Computed values

Crystal  Space group  Functional  Average interband ε₂ between 800 and 2500 nm
Y₃SiS₂  Immm  r²SCAN  4.2
AuCuPt  I4mm  r²SCAN  23
GaCaGe  Pnma  r²SCAN  25
YZr5Ru6  Cmmm  r²SCAN  25
IrNiSc₃  Pmmn  r²SCAN  29
PdSrBa  P3m1  r2SCAN+rVV10  24
GaTaHf  Ima2  r²SCAN  32
V₄C₃As  P6₃/mmc  r²SCAN  56
Nb₂TiB₂  P4/mbm  r²SCAN  30
ordered TaGa₀.₅Al₀.₅  Cmcm  r²SCAN  39
In₂PtLa  Cmcm  r²SCAN  29
Ti₃B₄  Immm  r²SCAN  25